Compound & Space group & Case & Method & Remark & Result \\
\hline
Li3SbSSe3 & #160 & - & r2SCAN meta-GGA & - & G_VRH 5.22 GPa; VRH Young's modulus 13.04 GPa; C11 14.84 GPa; C12 4.19 GPa; C13 6.49 GPa \\
Cr10WMn & #2 & - & PET-OMat-S (machine-learned potential) & - & G_VRH 113.9 GPa; VRH Young's modulus 287.0 GPa; polycrystalline Poisson's ratio ν (Hill average) 0.260; longitudinal wave speed c_L in a polycrystal 6.327 km s⁻¹; shear sound speed (polycrystalline) 3.603 km s⁻¹; elastic Debye temperature θ_D 521.3 K \\
vanadium digermanide (VGe2) & #70 & - & PET-OMAD-S (machine-learned potential) & - & G_VRH 99.64 GPa; VRH Young's modulus 241.8 GPa; polycrystalline Poisson's ratio ν (Hill average) 0.213; longitudinal wave speed c_L in a polycrystal 5.987 km s⁻¹; shear sound speed (polycrystalline) 3.615 km s⁻¹; elastic Debye temperature θ_D 490.9 K \\
ordered Hg0.25Zn0.75Se0.5Te0.5 & #160 & - & Stillinger-Weber (force field) & - & G_VRH 25.20 GPa; VRH Young's modulus 67.12 GPa; C11 103.4 GPa; C12 51.15 GPa; C13 46.19 GPa; C33 105.2 GPa \\
GaCdAsSe & #160 & at the lattice parameters of CdGaSbSe & PET-OMat-S (machine-learned potential) & - & G_VRH 22.56 GPa; VRH Young's modulus 52.91 GPa; C11 55.53 GPa; C12 10.18 GPa; C13 10.10 GPa; C33 72.35 GPa \\
Zn2CaRb2S4 & #12 & - & DFT (PBEsol) & - & G_VRH 19.94 GPa; VRH Young's modulus 49.72 GPa; polycrystalline Poisson's ratio ν (Hill average) 0.247; longitudinal wave speed c_L in a polycrystal 4.076 km s⁻¹; shear sound speed (polycrystalline) 2.363 km s⁻¹ \\
PbHgAg2Se4 & #31 & - & SevenNet-0 (machine-learned potential) & - & G_VRH 6.19 GPa; VRH Young's modulus 17.69 GPa; polycrystalline Poisson's ratio ν (Hill average) 0.428; longitudinal wave speed c_L in a polycrystal 2.766 km s⁻¹; shear sound speed (polycrystalline) 0.979 km s⁻¹; elastic Debye temperature θ_D 106.4 K \\
CaSnS2 & P4/nmm & started as Pmn21 & vdW-DF-cx & - & G_VRH 32.83 GPa; VRH Young's modulus 82.81 GPa; C11 107.1 GPa; C12 52.55 GPa; C13 16.43 GPa \\
ZrYSbO6 & #162 & - & MACE-MPA-0 (machine-learned potential) & - & G_VRH 54.38 GPa; VRH Young's modulus 140.6 GPa; highest Γ-point phonon frequency of the simulation cell 674.9 cm⁻¹; ΔE relative to the P312 configuration 27.01 meV/atom; polycrystalline Poisson's ratio ν (Hill average) 0.292; longitudinal wave speed c_L in a polycrystal 5.956 km s⁻¹ \\
Ni3Cu & Pmmn & - & EAM (force field) & - & G_VRH 71.36 GPa; VRH Young's modulus 184.6 GPa; polycrystalline Poisson's ratio ν (Hill average) 0.293; longitudinal wave speed c_L in a polycrystal 5.256 km s⁻¹; shear sound speed (polycrystalline) 2.842 km s⁻¹; elastic Debye temperature θ_D 421.3 K \\
Ag3Zr & #129 & - & PET-MAD-S 1.6 (machine-learned potential) & - & G_VRH 30.04 GPa; VRH Young's modulus 80.51 GPa; C11 114.1 GPa; C12 59.84 GPa; C13 75.90 GPa; C33 103.6 GPa \\
γ-UNa2F6 & - & - & r2SCAN meta-GGA & - & G_VRH 24.72 GPa; VRH Young's modulus 63.99 GPa; largest local spin magnetic moment μ_spin 1.671 μ_B; polycrystalline Poisson's ratio ν (Hill average) 0.294; longitudinal wave speed c_L in a polycrystal 3.998 km s⁻¹; shear sound speed (polycrystalline) 2.158 km s⁻¹ \\
Y2MgTe4 & #166 & - & rev-vdW-DF2 & - & G_VRH 18.24 GPa; VRH Young's modulus 45.47 GPa; C11 67.81 GPa; C12 17.93 GPa; C13 14.31 GPa \\
Co2ZnGa & I4/mmm & - & PET-OMat-S (machine-learned potential) & - & G_VRH 43.28 GPa; VRH Young's modulus 117.3 GPa; highest Γ-point phonon frequency of the simulation cell 249.7 cm⁻¹; polycrystalline Poisson's ratio ν (Hill average) 0.355 \\
CuCo4Ti & #216 & - & EAM (force field) & - & G_VRH 61.50 GPa; VRH Young's modulus 162.5 GPa; C11 214.2 GPa; C12 119.9 GPa; C44 73.48 GPa; polycrystalline Poisson's ratio ν (Hill average) 0.321 \\
MnAu6Zn & C2/m & - & MACE-MPA-0 (machine-learned potential) & - & G_VRH 18.66 GPa; VRH Young's modulus 53.31 GPa; polycrystalline Poisson's ratio ν (Hill average) 0.428; longitudinal wave speed c_L in a polycrystal 3.087 km s⁻¹; shear sound speed (polycrystalline) 1.094 km s⁻¹; elastic Debye temperature θ_D 143.0 K \\
TlBiF6 & #148 & - & PET-MAD-S 1.6 (machine-learned potential) & - & G_VRH 11.39 GPa; VRH Young's modulus 28.58 GPa; C11 24.44 GPa; C12 8.43 GPa; C13 20.79 GPa; C33 58.52 GPa \\
SnPb2CdS4 & #12 & at the lattice parameters of MgPb2SnS4 & r2SCAN meta-GGA & - & G_VRH 27.91 GPa; VRH Young's modulus 73.55 GPa; polycrystalline Poisson's ratio ν (Hill average) 0.318; longitudinal wave speed c_L in a polycrystal 3.948 km s⁻¹; shear sound speed (polycrystalline) 2.042 km s⁻¹ \\
Al4NPAs2 & #115 & - & r2SCAN meta-GGA & - & G_VRH 55.51 GPa; VRH Young's modulus 140.0 GPa; C11 187.2 GPa; C12 47.39 GPa; C13 71.63 GPa \\
ZnCa3O & #221 & - & optB86b-vdW & doubtful & G_VRH 36.32 GPa; VRH Young's modulus 88.10 GPa; C11 90.70 GPa; C12 31.36 GPa; polycrystalline Poisson's ratio ν (Hill average) 0.213; longitudinal wave speed c_L in a polycrystal 5.701 km s⁻¹ \\
Pt2Cu3Au3 & Pm & Pm order with 43% unlike pairs & EAM (force field) & - & G_VRH 40.74 GPa; VRH Young's modulus 113.0 GPa; total energy minus that of the P2/m configuration in which 67% of pairs are unlike 66.91 meV/atom; polycrystalline Poisson's ratio ν (Hill average) 0.387; longitudinal wave speed c_L in a polycrystal 3.652 km s⁻¹; shear sound speed (polycrystalline) 1.567 km s⁻¹ \\
Heusler-type trimanganese silicide & - & - & MACE-MPA-0 (machine-learned potential) & - & G_VRH 86.93 GPa; VRH Young's modulus 220.9 GPa; C11 228.9 GPa; C12 126.5 GPa; C44 123.9 GPa; polycrystalline Poisson's ratio ν (Hill average) 0.271 \\
PtFeMnTi & #216 & - & MACE-MPA-0 (machine-learned potential) & - & G_VRH 47.42 GPa; VRH Young's modulus 130.3 GPa; C11 194.8 GPa; C12 162.1 GPa; C44 93.18 GPa; polycrystalline Poisson's ratio ν (Hill average) 0.374 \\
WCd3N4 & #121 & - & DFT (PBEsol) & - & G_VRH 39.05 GPa; VRH Young's modulus 106.5 GPa; C11 170.1 GPa; C12 110.1 GPa; C13 111.3 GPa \\